Simulation summary

the reaction MoO2F2(g) + 8/3 BH3(g) → Mo(s) + 2/3 BF3(g) + 2 BH2OH(g) + H2(g) by rev-vdW-DF2 (remark: this method missed its lab check, putting depositions too far uphill) => electronic energy change of the reaction, ΔE -5.21 eV, free energy of reaction, ΔG_r, at 200 °C and a partial pressure of 1 bar for each gas -4.84 eV, free energy of reaction, ΔG_r, at 300 °C and a partial pressure of 1 bar for each gas -4.81 eV, free energy of reaction, ΔG_r, at 400 °C and a partial pressure of 1 bar for each gas -4.78 eV